Compound	Symmetry	Functional	Remark	Highest-frequency Γ mode without LO–TO splitting [cm⁻¹]	measured
NaCuO	I4/mmm	r2SCAN meta-GGA	without LO-TO splitting	606	-
Nb2O5	C2	DFT (PBEsol)	without LO-TO splitting	972	Nb2O5 (H, P2/m): highest zone-centre phonon = 995 cm⁻¹ (298 K)
NaLi(NO3)2	R-3	r2SCAN meta-GGA	without LO-TO splitting	1404	-
Cd2SbP2I	C2/c	r2SCAN+rVV10	without LO-TO splitting	458	-
BaLaCuS3	Cmcm	r2SCAN meta-GGA	without LO-TO splitting	305	-
NbO2(ClO2)	Cc	r2SCAN+rVV10	without LO-TO splitting	928	-
LiBe3AlS5	P21	r2SCAN meta-GGA	without LO-TO splitting	608	-
HoAl3(BO3)4	R32	r2SCAN meta-GGA	without LO-TO splitting	1348	-